Computed values

L12 MnNi3 (Pm-3m); DFT (PBE); E_f: -0.11 eV/atom
MoW (Cmmm), biaxial ε∥ = -2%, (100) plane; DFT (PBE); cell volume per atom: 15.6 Å3/atom
CoSiTi (P-62m), biaxial ε∥ = +1%, (0001) plane; SevenNet-0 (machine-learned potential); lowest Γ-point phonon frequency excluding acoustic modes (imaginary reported as negative): 102.8 cm⁻¹
delta-Al3Pd2; DFT (PBEsol); mass per unit volume: 6.183 g/cc; mean distance to the closest neighbouring atom: 2.532 Å; lattice parameter a: 4.200 Å; c: 5.164 Å; mean Pd-site bond distance (CN = 11): 2.678 Å [lab value: density 6.132 g/cm³ (X-ray), a = 4.21, c = 5.15 Å]
GeSn (P3m1); WC; E_f: 0.08 eV/atom
BaMn2O6Sr (P-6m2), uniaxial [1-100] strain of +2.4%; PBE0 (remark: not the ground state); maximum site-projected spin moment: 2.930 μB
HfO8Zr3 (P-42m); DFT (PBEsol); calculated bandgap energy: 4.08 eV
Zr3Ti2N5 (C2/m); r²SCAN+rVV10 (remark: doubtful: it includes the strain energy of another functional's geometry); E_f: -2.01 eV/atom
CuAu-ordered GaInSb2, biaxial ε∥ = +0.5%, (001) plane; PBE+D3(BJ) (remark: without LO-TO splitting); highest optical phonon frequency at Γ: 198 cm⁻¹
Cd3Zn3S4Se2 (P3m1); DFT (PBE); lattice parameter a: 4.074 Å; c: 20.21 Å; mass per unit volume: 4.685 g/cc; mean distance to the closest neighbouring atom: 2.454 Å; shortest Zn–neighbor distance in the first coordination shell: 2.348 Å; d_max from Zn to its first coordination shell: 2.496 Å
InScN2 (P3m1); DFT (PBE); cell volume per atom: 15.3 Å3/atom
GaInO3 (R3c), biaxial ε∥ = +1%, (10-10) plane; HSE06@PBE; calculated smallest valence-to-conduction band gap at the same k-point: 3.238 eV [lab value: unstrained GaInO3 (β-Ga2O3 type, C2/m): band gap 3.3 eV (approximate)]